DFT results

At the PET-OMat-S (machine-learned potential) level, HfCu₄Zn (No. 216) (-0.5% strain applied along the [110] axis) shows a cell volume per atom of 13.7 Å³ per atom.
According to HSE06+D3(BJ), C₂₂H₁₄N₂ (No. 14) (at 4.5 GPa) has a theoretical E_g^dir of 2.612 eV.
At the HSE06 level, Zr₂Ni₁₂Si₇ (No. 147) (remark: doubtful: it includes the strain energy of another functional's geometry) shows a ΔH_f of -0.68 eV per atom.
At the HSE06 level, LiYbSe₂ (No. 166) shows a bulk elastic modulus of 46 GPa.
At the SCAN level, VPd₂Au (No. 123) (remark: doubtful: it includes the strain energy of another functional's geometry) shows a ΔH_f of -0.26 eV per atom.
At the r²SCANh level, Cd₃Al₂S₅Se (No. 146) (constrained to the Zn₃Al₂S₅Se lattice) shows a theoretical E_g^dir of 3.213 eV.
At the PBEsol level, Mg₂Ga₂Sn₃ (No. 2) (remark: without LO-TO splitting) shows a highest Γ-point phonon frequency of 203 cm^-1.
At the LDA level, SrTlO6Br (P312) shows an elastic stiffness c33 of 95.34 GPa, an elastic stiffness c44 of 38.40 GPa, an isotropic Poisson ratio (VRH) of 0.331, a longitudinal sound velocity v_l (polycrystalline) of 4.767 km/s, an aggregate shear-wave velocity V_S of 2.398 km/s and a θ_D from the mean sound velocity of 331.8 K.
At the r2SCAN level, Ge₇Si₆C (No. 160) (at 4 GPa) shows a lattice constant a of 3.779 Å, a lattice parameter c of 65.02 Å, a crystallographic density D_x of 4.267 g/cm3, a ⟨d_NN⟩ of 2.268 Å, a minimum first-shell distance around C of 1.888 Å and a maximum distance from C to its first-shell neighbors of 1.888 Å.
In experiments on Al2O3 (α, R-3c), the band gap is 8.8 eV (direct). At the r2SCAN level, Al2O3 (P63/mmc) shows a theoretical E_g^dir of 5.258 eV.
According to r2SCAN, ZrS₂O₈ (No. 12) has an orientationally averaged effective hole mass (harmonic average) of 4.548 m0.
According to PBEsol, Pb₃Cd₃S₂Te₄ (No. 99) has a 589 nm reflectivity of 57.51 %, an optical constant n at 589 nm of 4.485, an extinction coefficient at 589 nm of 3.484, an optical constant n at 193 nm of 1.302 and an extinction coefficient at 193 nm of 1.752.
At the r2SCAN level, NbAlRu (No. 51) shows a ΔH_f of -0.35 eV per atom.
According to WC, Fe₇Ge (No. 225) has a magnetization M of 2.08 μ_B/atom.
According to PBEsol+DMFT, MgMnF₆ (No. 149) has a long-time d-shell moment in the paramagnet (maximum over sites) of 2.952 μ_B and a highest instantaneous on-site magnetic moment of the d electrons of 3.101 μ_B.
At the PBEsol level, KNaTl₂Cl₈ (No. 82) (-2% strain applied along the [100] axis) shows an E(ε) − E(0) of 0.633 meV per atom and a uniaxial stress (tension positive) of -0.326 GPa.